{"compound": "acac adlayer/CoAl(110) (Al/Co termination)", "system": "1.6 nm² cell, acac: acetylacetonate", "method": "optB88-vdW//rev-vdW-DF2", "remark": "not checked against measurements; at best metastable in rev-vdW-DF2", "integral formation energy per adsorbate at 2.5 nm⁻² coverage, vs. CH4(g), H2O(g) and H2(g) [eV]": 3.48}
{"compound": "an adlayer of atomic O on Si-terminated Mo3Si(110)", "system": "1.35 nm² cell", "method": "r²SCAN+rVV10//rev-vdW-DF2", "remark": "not checked against measurements; the surface itself rearranges; lies above a mixture of thinner and denser layers in rev-vdW-DF2", "E_form per adsorbate (mean, 17.7 nm⁻², O2(g) reference) [eV]": -3.13}
{"compound": "adlayer of dmap on Ni(111)", "system": "1.32 nm² cell, dmap: 1-dimethylamino-2-propoxide", "method": "r²SCAN+rVV10//rev-vdW-DF2", "remark": "not checked against measurements; a forced packing, past saturation", "integral formation energy per adsorbate at 4.5 nm⁻² coverage, vs. CH4(g), H2O(g), NH3(g) and H2(g) [eV]": 4.52}
{"compound": "adlayer of Cp on Si-terminated Mo5Si3(110)", "system": "1.01 nm² cell", "method": "optB88-vdW//rev-vdW-DF2", "remark": "not checked against measurements", "ΔEf per adsorbate at 1.0 nm^-2 vs. CH4(g) and H2(g), mean [eV]": 5.18, "ΔEf per adsorbate at 2.0 nm^-2 vs. CH4(g) and H2(g), mean [eV]": 5.20, "ΔEf per adsorbate at 3.0 nm^-2 vs. CH4(g) and H2(g), mean [eV]": 5.25, "ΔEf per adsorbate at 4.0 nm^-2 vs. CH4(g) and H2(g), mean [eV]": 5.37, "ΔEf per adsorbate at 5.0 nm^-2 vs. CH4(g) and H2(g), mean [eV]": 5.64}